First-principles data

crystal & symmetry & case & theory & remark & result & measured \\
\hline
Au1 In2 Ni2 & P3m1, #156 & v$_{\mathrm{Au}}^{×}$ (11-fold site), supercell size: 30 atoms & v2-sregTM & - & density of states within about 0.4 eV of the Fermi level 0.613 states/eV per atom & - \\
Ag2 Au1 Pt1 & R$\bar{3}$m, #166 & - & EAM (force field) & - & volume 16.1 Å³ per atom & - \\
Hf2TiN2O3 & Amm2 & neutral Hf vacancy (site 1 of 3), 48-atom cell, from the pure elements & MACE-MPA-0 (machine-learned potential) & - & defect formation energy 8.33 eV & - \\
Ag2 Hg1 Se2 & C2/m, #12 & v$_{\mathrm{Se}}^{×}$, 35-atom supercell, elemental reference states & DFT-HSE06 & doubtful: it includes the strain energy of another functional's geometry & defect formation energy 1.45 eV & - \\
Mo2SSeTe2 & Cm & sheet, 3 layers & DFT (LDA) & doubtful & electron affinity 4.49 eV & - \\
CaZn2P2 & P-3m1 & - & vdW-DF2 & - & computed band gap 0.78 eV & - \\
C1 Nb2 & Pnnm, #58 & - & DFT-r2SCAN & - & lattice constant a 4.935 Å; lattice constant b 5.529 Å; lattice constant c 3.078 Å; density 7.823 g/cm³; mean distance to the nearest neighbour 2.170 Å; mean distance from C to its 6 nearest neighbours 2.200 Å & C1 Nb2 (phase not stated): density = 7.8 g/cm³ \\
In2 Zn1 & Fm$\bar{3}$m, #225 & Hg$_{\mathrm{In}}$, 1/16 substitution & vdW-DF-cx & doubtful: it includes the strain energy of another functional's geometry & substitution energy -0.09 eV & - \\
Ge1 W1 Zr1 & Pnma, #62 & (001) surface, 12.4 Å thick & DFT-PBEsol & - & computed band gap 0.00 eV & - \\
MgSnP & P4/nmm & (100) surface, 8.8 Å film & r²SCAN+SOC & - & work function 3.60 eV & - \\
CoNi2 & I41/amd & (001) surface, 5.2 Å film & DFT-PBEsol & - & work function 4.96 eV & - \\
Ga1 In5 Y6 & Cmmm, #65 & - & PET-OMat-S (machine-learned potential) & - & lowest optical phonon at the zone centre (negative if imaginary) 28.43 cm⁻¹ & - \\
In3AlN4 & Pmm2 & neutral Li interstitial, 32-atom cell, from the pure elements & DFT-HSE06 & doubtful: it includes the strain energy of another functional's geometry & defect formation energy 0.28 eV & - \\
Fe3 Ni2 Pt1 & P4/mmm, #123 & (110) surface, 3.6 Å thick & DFT-HSE06 & - & computed band gap 0.00 eV & - \\
O3 Te1 & P6$_3$22, #182 & Ta$_{\mathrm{Te}}$, 1/12 substitution & DFT-PBEsol & - & net spin moment of the cell 0.994 μB; largest spin moment on one atom 0.070 μB & - \\
Ir1 O8 V2 W1 & Imm2, #44 & Sc$_{\mathrm{V}}$ (site 2 of 2), 1/6 substitution & DFT-r2SCAN & - & density of states within about 0.4 eV of the Fermi level 0.206 states/eV per atom; spin polarisation near the Fermi level 76.49 %; net spin moment of the cell 7 μB; largest spin moment on one atom 1.446 μB & - \\
Ag1 Br1 H3 N1 & P2$_1$/m, #11 & (010) surface, 8.9 Å thick & DFT-r2SCAN & - & computed band gap 2.83 eV & - \\
Cu1 Ga1 Te2 & - & film, in (110) orientation,, about 8 Å thick, with sulfur in place of the outermost tellurium & DFT-PBEsol & - & mean distance to the nearest neighbour 2.410 Å; height between the outermost atoms 6.420 Å; distance from a replaced site to the nearest atom of the rest of the film 2.208 Å & - \\
Ge3 Y5 & P6$_3$/mcm, #193 & K$_{\mathrm{Y}}$ (8-fold site), 1/20 substitution & MACE-MPA-0 (machine-learned potential) & - & substitution energy 2.22 eV & - \\
full-Heusler MnFe$_2$Si & - & - & DFT-r2SCAN & - & density of states within about 0.4 eV of the Fermi level 0.722 states/eV per atom; spin polarisation near the Fermi level 93.94 %; largest spin moment on one atom 2.831 μB & - \\
Co1 Fe1 Si1 & Pnma, #62 & (010) surface, 5.6 Å thick & DFT (LDA) & doubtful: it includes the strain energy of another functional's geometry & surface energy 2.90 J/m² & - \\
Ni1 Sb2 Ti3 Zr3 & P31m, #157 & Ag$_{\mathrm{Ti}}$, 1/9 substitution & DFT-HSE06 & - & substitution energy 0.72 eV & - \\
Ge1 Si2 Ti2 V1 & Cmmm, #65 & (010) surface, 4.3 Å thick & DFT-HSE06 & - & density of states within about 0.2 eV of the Fermi level 0.317 states/eV per atom & - \\
PdTl2Cl6 & Fm-3m & - & MACE-MPA-0 (machine-learned potential) & - & shear modulus (Hill average) 6.10 GPa; Young's modulus (Hill average) 16.08 GPa; elastic constant C11 21.57 GPa; elastic constant C12 11.35 GPa; elastic constant C44 6.86 GPa; Poisson's ratio (Hill average) 0.318 & - \\
Al3 As1 In1 P3 & Cm, #8 & - & r²SCAN+D3(BJ)-ATM & - & volume 22.1 Å³ per atom & - \\
S8 Sn3 Zr1 & P$\bar{3}$m1, #164 & P$_{\mathrm{S}}$ (site 4 of 4), 1/24 substitution & r²SCAN+D3(BJ) & - & lattice constant a 3.680 Å; lattice constant c 23.35 Å; mean distance from the doped site to its 3 nearest neighbours 2.566 Å; change in volume per atom -0.215 % & - \\
ScInF4 & P-1 & Ga substituting for Sc, 1 in 6 & DFT-r2SCAN & - & computed widest gap near the Fermi level 2.844 eV; computed gap between filled and empty levels 2.844 eV & - \\
Sc6RhAs2 & P-62m & - & DFT-PBEsol & - & lowest optical phonon at the zone centre (negative if imaginary) 62.00 cm⁻¹ & - \\
SnGe3Si & Cm & neutral Ge-on-Si antisite (site 2 of 2), 30-atom cell & HISS & - & density of states within about 0.4 eV of the Fermi level 0.015 states/eV per atom & - \\
Y6FeSn2 & P-62m & - & DFT-HSE06 & doubtful: it includes the strain energy of another functional's geometry & energy of formation -0.47 eV per atom & - \\
Ag8 Rh1 & I4/mmm, #139 & (001) surface, 6.1 Å thick & DFT-HSE06 & doubtful & density of states within about 0.2 eV of the Fermi level 0.208 states/eV per atom & - \\
Cd1 Sb2 & I4$_1$22, #98 & Cd$_{\mathrm{i}}^{×}$, supercell size: 24 atoms, chemical potential limit: Cd-rich & DFT (LDA) & doubtful: it includes the strain energy of another functional's geometry & defect formation energy 0.45 eV & - \\